We ran HSE on CuP2Se (space group Pbca) and found that its calculated monolayer bandgap E_g is 1.93 eV.